Simulation summary

[HISS] O vacancy with added F near the amorphous Al2O3/amorphous In3GaZn2O8 interface, 6.7 Å into the a-In3GaZn2O8 from interface 2 (remark: one site in one model; the defect moves or rebonds away from this site; a lower structure may be missing; includes a wider rearrangement of the stack; its depth differs with its charge; not checked against measurements): binding energy (positive if bound) relative to a free F atom (Fermi level at the VBM of amorphous In3GaZn2O8) = 1.41 eV, binding energy (positive if bound) relative to a free F atom (Fermi level at mid-gap of amorphous In3GaZn2O8) = 3.00 eV, binding energy (positive if bound) relative to a free F atom (Fermi level at the CBM of amorphous In3GaZn2O8) = 4.59 eV
[HISS] O vacancy with added F near the Al2O3/GaN(0001) interface, Al2O3/GaN interface #1 (Ga-polar, (0001)), 4.8 Å on the amorphous Al2O3 side (remark: one site in one model; a lower state of another sort isn't counted; a lower structure may be missing; not checked against measurements): binding energy (positive if bound) relative to a free F atom (Fermi level at the VBM of GaN) = 4.55 eV, binding energy (positive if bound) relative to a free F atom (Fermi level at mid-gap of GaN) = 6.58 eV
[HSE06 hybrid DFT] N vacancy with added F near the Al2O3/Al0.25Ga0.75N(0001) interface, Al2O3/Al0.25Ga0.75N interface 1, gallium-polar (0001) orientation of the Al0.25Ga0.75N, 4.0 Å into the Al0.25Ga0.75N (remark: one site in one model; not checked against measurements): binding energy (positive if bound) relative to a free F atom (charge +2 before and after) = 6.86 eV, binding energy (positive if bound) relative to a free F atom (charge +1 before and after) = 4.68 eV, binding energy (positive if bound) relative to a free F atom (charge 0 before and after) = 5.78 eV, binding energy (positive if bound) relative to a free F atom (Fermi level at the VBM of Al0.25Ga0.75N) = 6.25 eV, binding energy (positive if bound) relative to a free F atom (Fermi level at mid-gap of Al0.25Ga0.75N) = 5.60 eV, binding energy (positive if bound) relative to a free F atom (Fermi level at the CBM of Al0.25Ga0.75N) = 5.63 eV
[r2SCAN meta-GGA] an O vacancy with added F near the interface of amorphous Al2O3 on amorphous SiO2, 5.2 Å into the amorphous Al2O3 from interface 1 (remark: one site in one model; not checked against measurements): binding energy (positive if bound) relative to a free F atom (charge 0 before and after) = 6.16 eV, binding energy (positive if bound) relative to a free F atom (charge -1 before and after) = 6.85 eV, binding energy (positive if bound) relative to a free F atom (Fermi level at the CBM of amorphous Al2O3) = 6.52 eV
[HSE06 hybrid DFT] an O vacancy with added F near the interface of monoclinic HfO2(001) on amorphous SiO2, 1.5 Å into the monoclinic HfO2 from interface 1 (remark: one site in one model; not checked against measurements): binding energy (positive if bound) relative to a free F atom (charge +1 before and after) = 7.27 eV, binding energy (positive if bound) relative to a free F atom (charge 0 before and after) = 6.11 eV, binding energy (positive if bound) relative to a free F atom (charge -1 before and after) = 6.84 eV, binding energy (positive if bound) relative to a free F atom (Fermi level at the CBM of monoclinic HfO2) = 6.84 eV
[HSE06 hybrid DFT] nitrogen vacancy with added fluorine near the interface between Si3N4 and (001) silicon, 0.3 Å into the a-Si3N4 from interface 1 (remark: one site in one model; the defect moves or rebonds away from this site; includes a wider rearrangement of the stack; its depth differs with its charge; not checked against measurements): binding energy (positive if bound) relative to a free F atom (Fermi level at mid-gap of Si) = 6.56 eV, binding energy (positive if bound) relative to a free F atom (Fermi level at the CBM of Si) = 5.99 eV
[HSE06 hybrid DFT] oxygen vacancy with an added fluorine atom near the interface of amorphous Al2O3 deposited on β-Ga2O3(-201), 1.0 Å into the a-Al2O3 from interface 2 (remark: one site in one model; not checked against measurements): binding energy (positive if bound) relative to a free F atom (charge +1 before and after) = 7.41 eV
[r2SCAN meta-GGA] O vacancy with added F near the amorphous ZrO2/amorphous Al2O3 interface, 5.2 Å into the a-Al2O3 from interface 1 (remark: one site in one model; a nearby site is lower; a lower state of another sort isn't counted; not checked against measurements): binding energy (positive if bound) relative to a free F atom (charge +1 before and after) = 7.48 eV, binding energy (positive if bound) relative to a free F atom (Fermi level at mid-gap of amorphous ZrO2) = 7.23 eV, binding energy (positive if bound) relative to a free F atom (Fermi level at the CBM of amorphous ZrO2) = 5.23 eV
[r2SCAN meta-GGA] a Si dangling bond (backed by three Si) with added F near the interface of HfSiO4 on Si(001), 0.7 Å into the Si from interface 1, the upper (001) face of Si against HfSiO4 (remark: one site in one model; the site was built around H, so may be tight; a lower structure may be missing; not checked against measurements): binding energy (positive if bound) relative to a free F atom (charge 0 before and after) = 5.60 eV, binding energy (positive if bound) relative to a free F atom (Fermi level at the VBM of Si) = 5.60 eV, binding energy (positive if bound) relative to a free F atom (Fermi level at mid-gap of Si) = 5.60 eV, binding energy (positive if bound) relative to a free F atom (Fermi level at the CBM of Si) = 5.52 eV